Calculated properties

Within r2SCAN meta-GGA, Zn2SSe (P3m1) (+0.5% biaxial strain in the (0001) plane) is found to have an E(ε) − E(0) of 0.440 meV atom⁻¹ and an average in-plane stress (tensile positive) of 0.733 GPa.

Ca2NI (P63/mmc) (biaxially strained by +3% in the (10-10) plane) was studied in mBEEF, where its E(ε) − E(0) equals 12.70 meV atom⁻¹ and its average in-plane stress (tensile positive) equals 2.763 GPa.

ordered PbGeS0.5Te1.5 (R3m) (biaxially strained by +3.6% in the (0001) plane) was studied in GGA-PBEsol, where its E(ε) − E(0) equals 16.62 meV atom⁻¹ and its average in-plane stress (tensile positive) equals 2.559 GPa.

beta-GaS (ε_[11-20] = +2%, uniaxial) was studied in r2SCAN+D3(BJ), where its E(ε) − E(0) equals 2.904 meV atom⁻¹ and its σ_uniaxial (tensile > 0) equals 2.128 GPa.

Within GGA-PBEsol, chalcopyrite InCuTe2 (shear strain of +5.4% between the [110] and [001] directions) is found to have an E(ε) − E(0) of 7.485 meV atom⁻¹ and a τ_shear of 1.515 GPa.

Within r2SCAN meta-GGA, FrBe2BO3F2 (R32) (-1% biaxial strain in the (0001) plane) is found to have an E(ε) − E(0) of 2.034 meV atom⁻¹ and an average in-plane stress (tensile positive) of -2.324 GPa.

Within GGA-PBEsol, GaHg2CuTe3S (Cm) (biaxially strained by +2.4% in the (001) plane) is found to have an E(ε) − E(0) of 5.048 meV atom⁻¹ and an average in-plane stress (tensile positive) of 1.177 GPa.

AlB2N3 (P3m1) (ε_[11-20] = +0.5%, uniaxial) was studied in r2SCAN meta-GGA, where its E(ε) − E(0) equals 0.239 meV atom⁻¹ and its σ_uniaxial (tensile > 0) equals 2.478 GPa.